Within vdW-DF-cx, the Au_Cu defect in Co2CuNb (Fm-3m, #225) (1 in every 8 substituted) is found to have a DOS near E_F (about ±0.4 eV) of 0.633 states/eV per atom.

CaO3Ti (Imma, #74) was studied in SCAN+rVV10, where its calculated largest eigenvalue gap in the neighborhood of the Fermi level equals 2.660 eV and its calculated energy of the lowest unoccupied state relative to the highest occupied state equals 2.660 eV. Experiment gives CaO3Ti (Pnma) a band gap of 3.5 eV (approximate value).

Within HLE16, the (001) surface of RuAsTe (P21/c) (11.7 Å film) (remark: doubtful) is found to have an electron work function of 5.65 eV.

The (110) facet of Ag2GeHgSe2Te2 (Fmm2, #42) (slab thickness = 12.3 Å) was studied in r²SCAN+rVV10 (remark: doubtful: the cells may differ in a second way, such as a distortion that only some of them made, so their differences needn't come from the stated change), where its conduction band minimum below the vacuum level equals 4.83 eV.

HgZnSTe (Cm) was studied in vdW-DF-C09, where its atomic volume equals 27.3 Å^3/atom.

Within r²SCAN+SOC, a neutral Se-on-B antisite in Y5BSe4 (I4/m) (40-atom cell, from the pure elements) (remark: doubtful: it includes the strain energy of another functional's geometry) is found to have a formation energy E_f of -2.75 eV.

TiTa5NiPt (Pmm2) was studied in DFT-PBEsol, where its bulk modulus K equals 221 GPa.

The (001) facet of CuF3Na (Pnma, #62) (slab thickness = 10.7 Å) was studied in HSE12s, where its maximum local spin moment equals 0.877 Bohr magnetons.

LaRu2GeP (I4mm) was studied in r²SCAN+SOC, where its DOS near E_F (about ±0.4 eV) equals 0.396 states/eV per atom.

The (100) surface of LaRhSn2 (Cmcm) (9.0 Å film) was studied in DFT-HSE06, where its DOS near E_F (about ±0.2 eV) equals 0.550 states/eV per atom.

An isolated sheet of MoNbSe2Te2 (Cm, #8) (2L) was studied in r²SCAN+D3(BJ) (remark: doubtful), where its electron work function equals 5.06 eV.

The (101) surface of Ta3B2 (P4/mbm) (4.3 Å film) was studied in DFT-PBEsol, where its electron work function equals 3.95 eV.

The (11-20) facet of AgCu2Sr (R3m, #160) (slab thickness = 8.6 Å) was studied in DFT-r2SCAN, where its surface energy γ equals 0.90 J/m2.

Within r²SCAN+rVV10, IrNiSe4 (C2/m, #12) is found to have a ΔH_f of -0.34 eV/atom.

Al5BaZn2 (Immm, #71) was studied in DFT-r2SCAN, where its a-axis length equals 4.264 Å, its lattice parameter b equals 7.347 Å, its c equals 10.19 Å, its crystallographic density D_x equals 4.192 g/cm3, its average nearest-neighbor distance ⟨d_NN⟩ equals 2.659 Å and its mean Al–neighbor distance (2 nearest neighbors) equals 2.611 Å.

The Pb_Hf defect in GaHf2N (R-3m, #166) (1 in every 14 substituted) was studied in PET-OMAD-S (machine-learned potential), where its substitutional energy equals 2.95 eV.

The Zr_Hf defect in CdI2-type HfTe2 (1 in every 9 substituted) was studied in r²SCAN+rVV10, where its DOS near E_F (about ±0.4 eV) equals 0.206 states/eV per atom.

Within r²SCAN+rVV10, the (110) facet of MgNi2Ta (P4/mmm, #123) (slab thickness = 4.3 Å) is found to have a surface energy γ of 1.89 J/m2.

Within OFR2, the Pt_Rh defect (4-fold site) in Rh6Si4Y (P-6m2, #187) (1 in every 18 substituted) (remark: doubtful: it includes the strain energy of another functional's geometry) is found to have a substitutional energy of -0.13 eV.

The (010) facet of Co2La2Mg (Immm, #71) (slab thickness = 8.6 Å) was studied in r²SCAN+rVV10, where its DOS near E_F (about ±0.2 eV) equals 1.107 states/eV per atom.

The Ga_Sb defect in Bi2SbSr4 (I-42d, #122) (1 in every 4 substituted) was studied in DFT-PBEsol, where its substitutional energy equals 1.40 eV.

The (100) facet of B2NP (Pmn21, #31) (slab thickness = 7.2 Å) was studied in r²SCAN+D3(BJ)-ATM, where its conduction band minimum below the vacuum level equals 3.94 eV.

Within DFT-HSE06, a neutral O vacancy in Ti3InO (Cmcm) (30-atom cell) is found to have a DOS near E_F (about ±0.4 eV) of 0.508 states/eV per atom.

Within DFT-HSE06, ordered Sn4BiAs1.5P0.5 (Pm, #6) (remark: doubtful: it includes the strain energy of another functional's geometry) is found to have a ΔH_f of 0.06 eV/atom.